Simulation summary

formula; system; theory; remark; result
amorphous phase of Hf2Si2O5N2; reaction Si-N + H2O → Si-OH + H-N of one molecule with one Si-N bond, cleavage of one 1.69 Å bond selected for a low-lying TS, attacked Si coordinated to 3 O and 1 N, departing N to 1 Si and 3 Hf at 95°, 97° and 138° relative to the cleaved bond; transition-state theory on r²SCAN+rVV10; "not checked against measurements; a learned potential made the glass; other bonds change too; may be several orders of magnitude too high; the search is unsure in glasses with a metal; includes the molecule's move from another atom, where it may react more easily; the attacked bond doesn't fully break; no tunnelling or back reaction"; base-10 logarithm of the unimolecular rate constant in s⁻¹ for reaction of the pre-reactive complex at 25 °C 1.0
gas-phase reaction Al(N(CH3)2)2(dmap) → AlH(N(CH3)2)(dmap) + CH3NCH2; dmap: 1-dimethylamino-2-propoxide; transition-state theory on ωB97M(2)//PBE0-D3(BJ) with Lindemann falloff; the same calculation in ωB97M-V missed its lab check on main-group rates; lg(k/s⁻¹) at 300 °C in 100 Pa of N2 -7.0
N ingress at the Al-terminated (100) face of RuAl; N areal density 1.4 nm⁻², initial state: most stable surface site, final state: most stable subsurface site no deeper than 2.15 Å; rev-vdW-DF2 + harmonic transition-state theory; not checked against measurements; "decadic logarithm of the 200 °C rate coefficient in s⁻¹ -16.3; decadic logarithm of the 300 °C rate coefficient in s⁻¹ -11.2; decadic logarithm of the 400 °C rate coefficient in s⁻¹ -7.7"
inward transport of boron atoms at the (110)-oriented tantalum surface; B areal density 1.6 nm⁻², initial state: most stable surface site, final state: most stable subsurface site no deeper than 2.15 Å; rev-vdW-DF2 + harmonic transition-state theory; not checked against measurements; "decadic logarithm of the 200 °C rate coefficient in s⁻¹ 2.6; decadic logarithm of the 300 °C rate coefficient in s⁻¹ 4.4; decadic logarithm of the 400 °C rate coefficient in s⁻¹ 5.6"
a-SiO2 (1 OH per 6 Si, Si36O75H6 supercell); reaction Si-OH + H2O → Si-OH + H2O of one molecule with one Si-OH bond, at one 1.62 Å bond selected for low product energy, attacked Si coordinated by 4 O, leaving O by 1 H and 1 Si, Si–O–H angle 116°; transition-state theory on r²SCAN+rVV10; "not checked against measurements; the glass is a bond-switching model; may be several orders of magnitude too high; leaves out any barrier to the bond's final parting; no tunnelling or back reaction"; "base-10 logarithm of the unimolecular rate constant in s⁻¹ for reaction of the pre-reactive complex at 25 °C -0.7; lg r at 25 °C (reaction frequency r per bond in s⁻¹, gas uptake equilibrated at 1 bar) -9.6"
gas-phase reaction Zn(N(CH3)2)(C2H5) → ZnH(N(CH3)2) + C2H4; -; transition-state theory on r²SCAN-D4//PBE0-D3(BJ) with Lindemann falloff; the same calculation in ωB97M-V missed its lab check on main-group rates; lg(k/s⁻¹) at 300 °C in 100 Pa of N2 -5.0
outward migration of atomic hydrogen at the silicon-terminated (10-12) surface of TaSi2; θ_H = 1.0 nm⁻², IS: lowest subsurface minimum at depth ≤ 2.15 Å, FS: lowest on-surface minimum, tunneling factor omitted; RPBE + harmonic transition-state theory on rescaled rev-vdW-DF2 geometries and vibrations; not checked against measurements; "decadic logarithm of the 200 °C rate coefficient in s⁻¹ 12.2; decadic logarithm of the 300 °C rate coefficient in s⁻¹ 12.4; decadic logarithm of the 400 °C rate coefficient in s⁻¹ 12.5"
OSG network (SiCOH) of composition Si22C22O33H66 with as many CH3 groups as silicon atoms; reaction Si-O + HF → Si-F + H-O of one molecule with one Si-O bond, one representative site, d(Si–O) = 1.62 Å, ∠Si–O–Si = 150°, attacked Si bound to 3 O + 1 C, leaving O to 2 Si; transition-state theory on r²SCAN+rVV10; "not checked against measurements; the glass is a bond-switching model; may be several orders of magnitude too high; no tunnelling or back reaction"; "base-10 logarithm of the unimolecular rate constant in s⁻¹ for reaction of the pre-reactive complex at 25 °C -10.2; lg r at 25 °C (reaction frequency r per bond in s⁻¹, gas uptake equilibrated at 1 bar) -10.3"